{"compound": "CsAgMgSe2", "space_group": "I-4m2", "method": "HSEsol", "magnetic moment [μB/atom]": 0.00}
{"compound": "RhAsTe", "space_group": "Pmn2₁", "method": "r²SCAN", "magnetic moment [μB/atom]": 0.00}
{"compound": "CeTi₂Si₂", "space_group": "I4/mmm", "method": "GGA-PBE", "magnetic moment [μB/atom]": 0.00}
{"compound": "Fe₃Cr₅O₁₂", "space_group": "R3", "method": "r²SCAN", "magnetic moment [μB/atom]": 0.20}
{"compound": "Be₂BPN₄", "space_group": "Pmn2₁", "method": "r²SCAN", "magnetic moment [μB/atom]": 0.00}
{"compound": "Ti₂CO₂", "space_group": "R3̄m", "method": "r2SCAN+rVV10", "magnetic moment [μB/atom]": 0.00}
{"compound": "LiCuF₂", "space_group": "R3̄m", "method": "r²SCAN", "magnetic moment [μB/atom]": 0.00}
{"compound": "Na₅CaSiP", "space_group": "P6̄m2", "method": "r²SCAN", "magnetic moment [μB/atom]": 0.00}
{"compound": "cubic Laves phase HfW₂", "method": "GGA-PBE", "magnetic moment [μB/atom]": 0.00}
{"compound": "LiAlO2", "space_group": "P41212", "method": "GGA-PBE", "magnetic moment [μB/atom]": 0.00}
{"compound": "Na₃CrF₆", "space_group": "R3̄", "method": "r2SCAN+U", "magnetic moment [μB/atom]": 0.30}
{"compound": "AlRuO₄", "space_group": "P2₁/c", "method": "r2SCAN+rVV10", "magnetic moment [μB/atom]": 0.00}